| formula | symmetry | case | method | remark | result |
|---|---|---|---|---|---|
| Fr2MgF4 | I4/mmm | (100) surface, 8.4 Å film | GGA-PBEsol | - | calculated direct gap Eg,dir 4.861 eV |
| TiSnSi₂O₈ | Pmmm | - | MACE-MPA-0 (machine-learned potential) | - | isotropic shear modulus μ (Hill approximation) 122.1 GPa; polycrystalline Young's modulus (Hill) 307.9 GPa; maximum phonon frequency at Γ (simulation cell) 890.2 cm⁻¹; polycrystalline Poisson's ratio ν (Hill average) 0.261; polycrystalline P-wave velocity 8.794 km/s; S-wave velocity of the polycrystalline material 5.000 km/s |
| In₃Ga₃P₂Sb₄ | Cm | indium-site silicon (site 3 of 3), 1 out of 9 | r2SCAN+SOC | - | N(E) within ~0.4 eV of EF 0.122 states/eV per atom |
| U₃Ru₂RhSn₃ | P-6 | - | GGA-PBEsol | - | N(E) within ~0.4 eV of EF 1.874 states/eV per atom; spin polarization near EF 68.15 %; largest local spin magnetic moment μ_spin 1.552 μ_B; enthalpy of mixing ΔH_mix from the P31m end members URuSn and URhSn 1.976 meV per atom |
| ordered Nb₂W₀.₅Mo₂.₅ | P4/mmm | (1 1 0) facet, 4.5 Å slab | SevenNet-0 (machine-learned potential) | - | E_surf 2.4 J/m^2 |
| AlNbO4 | P2/c | - | MACE-MPA-0+D3(BJ) (machine-learned potential) | - | isotropic shear modulus μ (Hill approximation) 80.41 GPa; polycrystalline Young's modulus (Hill) 211.4 GPa; polycrystalline Poisson's ratio ν (Hill average) 0.315; polycrystalline P-wave velocity 7.750 km/s; S-wave velocity of the polycrystalline material 4.029 km/s; Debye characteristic temperature from elastic data 617.5 K |
| Y₄Au₃Zn | P4/mmm | - | OFR2 | - | N(E) within ~0.4 eV of EF 0.670 states/eV per atom |
| La₃RhZn₃Sn₂ | P-62m | - | vdW-DF2 | - | N(E) within ~0.4 eV of EF 0.463 states/eV per atom |
| MnCoGe | P-62m | (10-10) facet, 21.0 Å slab | HSE | doubtful: it includes the strain energy of another functional's geometry | E_surf 1.6 J/m^2 |
| Sb₃Se₂ | R-3m | - | r2SCAN+D3(BJ) | - | lattice parameter along the a axis 4.072 angstrom; lattice parameter c 28.92 angstrom |
| magnesium orthosilicate | Cmc2₁ | magnesium-site gallium (6-fold site), 1 out of 12 | r2SCAN+rVV10 | - | total spin magnetic moment of the cell 1 μ_B; largest local spin magnetic moment μ_spin 0.239 μ_B |
| La₂Cu₂O₅ | Pbam | lanthanum-site vanadium, 1 out of 8 | GGA-PBEsol | - | N(E) within ~0.4 eV of EF 0.280 states/eV per atom |